DFT results

With DFT-PBEsol, we obtain for Cu3Sn (P63/mmc) (+1% biaxial strain in the (0001) plane) (remark: without LO-TO splitting) a highest zone-center phonon of 230 cm-1. Calculations on SnCd3Se4 (I-42m, No. 121) (uniaxial strain ε = -1% along [100]) with DFT-HSE06 yield a computed smallest direct gap of 2.144 eV, an energy relative to the unstrained cell of 0.179 meV/atom and a uniaxial stress, positive in tension of -0.180 GPa. With DFT-PBEsol, we obtain for RuLiSb2O6 (R3, No. 146) a shear modulus (Hill average) of 37.08 GPa, a Young's modulus (Hill average) of 95.09 GPa, an elastic constant C11 of 194.3 GPa, an elastic constant C12 of 90.25 GPa, an elastic constant C13 of 62.80 GPa and an elastic constant C33 of 50.78 GPa. Calculations on W5Mo3 (Im-3m) with DFT (LDA) (remark: doubtful) yield a density of states within about 0.2 eV of the Fermi level of 0.499 states/eV per atom. With DFT-r2SCAN, we obtain for CoRuY4 (I422, No. 97) a lattice constant a of 6.779 Å, a lattice constant c of 6.249 Å, a density of 5.963 g/cm³, a mean distance to the nearest neighbour of 2.933 Å and a mean distance from Co to its 10 nearest neighbours of 2.971 Å. With r²SCAN+D3(BJ), we obtain for BiCd2SbO6 (R-3, No. 148) (at the lattice parameters of Zn2BiSbO6) (remark: without LO-TO splitting) a highest zone-center phonon of 750 cm-1. Calculations on ZnMg5Te6 (P-31m, No. 162) (uniaxial strain ε = -2% along [0001]) with DFT-r2SCAN yield an energy relative to the unstrained cell of 2.879 meV/atom and a uniaxial stress, positive in tension of -1.778 GPa. With DFT-HSE06, we obtain for Co2ZrAs2 (I4/mmm, No. 139) a formation energy of -0.48 eV/atom.